amorphous HfO2 with 6.7 OH per nm², reaction [C4H9S]* + HfCp2Me2 → Me* + [C4H9S]Hf(C5H5)2Me (HfCp2Me2 = bis(cyclopentadienyl)dimethylhafnium) at a full inhibitor layer of butanethiol (bound by BuSH + OH* → C4H9S* + H2O; 3.3 per nm²), 1.19 nm² cell by rev-vdW-DF2//r2SCAN+rVV10 (remark: not checked against measurements; one patch of a glass that a learned potential made; the separated products may be too high) → reaction energy (from the separated reactants to the separated products) 0.37 eV
gas-phase dissociative electron attachment e⁻ + Cu(OMe)2 → Cu(OMe) + OCH3⁻ by CCSD(T)//ωB97X-D3(BJ) (remark: not checked against measurements) → thermochemical threshold energy at 0 K 1.02 eV